{"formula": "Ge1 Te4 Y4", "sg": "C2/m, no. 12", "xc": "r²SCANh", "energy of formation [eV/atom]": -1.63}
{"formula": "Ba1 O9 Te1 W2", "sg": "Pnma, no. 62", "xc": "HSEsol", "energy of formation [eV/atom]": -2.17}
{"formula": "KAu2Bi2", "sg": "I4/mmm", "case": "no spin", "xc": "DFT-r2SCAN", "energy of formation [eV/atom]": -0.18}
{"formula": "Co1 Sn4", "sg": "Ccce, no. 68", "xc": "DFT-r2SCAN", "energy of formation [eV/atom]": 0.09}
{"formula": "Bi1 I1 O3 Te1", "sg": "P2₁/c, no. 14", "xc": "r²SCAN+D4", "energy of formation [eV/atom]": -1.10}
{"formula": "Sr6Bi3O2", "sg": "I4/mmm", "xc": "r²SCAN+rVV10", "energy of formation [eV/atom]": -1.78}
{"formula": "Ga5 Pd1", "sg": "I4/mcm, no. 140", "xc": "DFT-r2SCAN", "energy of formation [eV/atom]": -0.22}
{"formula": "LaPt4B", "sg": "P6/mmm", "xc": "DFT-r2SCAN", "energy of formation [eV/atom]": -0.89}
{"formula": "Al1 Sr4 Zn3", "sg": "Pmm2, no. 25", "xc": "DFT-r2SCAN", "energy of formation [eV/atom]": -0.20}
{"formula": "Se1 Te2 Zn3", "sg": "Imm2, no. 44", "xc": "r²SCAN+rVV10", "energy of formation [eV/atom]": -0.62}
{"formula": "N3 Tl1 Y4", "sg": "P6₃/mmc, no. 194", "xc": "DFT-r2SCAN", "energy of formation [eV/atom]": -1.58}
{"formula": "Be1 Na6 O4", "sg": "P6₃mc, no. 186", "xc": "r²SCAN+rVV10", "energy of formation [eV/atom]": -1.70}